Simulation summary

Sr<sub>2</sub>Te<sub>5</sub>Se (Cmm2, orthorhombic) | HSE06 | volume: 32.4 Å^3/atom
Ti<sub>3</sub>Nb<sub>3</sub>Ir<sub>2</sub> (Pmm2, orthorhombic), neutral iridium monovacancy (site 1 of 2), 32-atom cell, from the pure elements | BEEF-vdW (remark: doubtful: it includes the strain energy of another functional's geometry) | defect formation enthalpy ΔH<sub>f</sub>: 5.15 eV
La2RhFeSi4 (Pm) | r2SCAN | N(E) within ~0.4 eV of E<sub>F</sub>: 0.408 states/eV per atom
CuCdAlS<sub>3</sub> (Cm, monoclinic), neutral aluminum monovacancy, 36-atom cell, from the pure elements | MACE-MPA-0 (machine-learned potential) | defect formation enthalpy ΔH<sub>f</sub>: 3.52 eV
PtSeTe (P3m1, trigonal), neutral platinum monovacancy (site 3 of 5), 45-atom cell | optB88-vdW | N(E) within ~0.4 eV of E<sub>F</sub>: 0.383 states/eV per atom
KNa<sub>4</sub>I<sub>5</sub> (Immm, orthorhombic), neutral iodine monovacancy (site 2 of 3), 30-atom cell, from the pure elements | r2SCAN | defect formation enthalpy ΔH<sub>f</sub>: 4.01 eV
(010) Ag<sub>2</sub>GeTe<sub>3</sub> surface (Cmc2<sub>1</sub>, orthorhombic), 11.4 Å film | r2SCAN | ionisation energy: 5.16 eV
Mg5ZnGa6 (Immm), (001) surface, 12.7 Å film | HSE06 (remark: doubtful) | N(E) within ~0.2 eV of E<sub>F</sub>: 0.300 states/eV per atom
glaserite-type Rb<sub>3</sub>NaRu<sub>2</sub>O<sub>8</sub> | r2SCAN | largest local magnetic moment (spin contribution): 0.904 μ_B
SrScSn, (100) film, about 7 Å thick (on the ordered crystal's own axes), with Mn for the outermost Sc | rev-vdW-DF2 | work function φ: 3.34 eV
InGa<sub>3</sub>Al<sub>4</sub>P<sub>8</sub> (R3m, rhombohedral), neutral phosphorus monovacancy (site 8 of 8), 48-atom cell | HSE06 (remark: doubtful) | calculated widest DOS gap near the Fermi level E<sub>F</sub>: 0.850 eV | net magnetic moment of the simulation cell (spin only): 1 μ_B
NiAs-type scandium monotelluride, manganese incorporated on the scandium sublattice, 1 in 18 | SCAN+rVV10 | N(E) within ~0.4 eV of E<sub>F</sub>: 0.685 states/eV per atom | spin polarization near E<sub>F</sub>: -5.44 % | largest local magnetic moment (spin contribution): 4.090 μ_B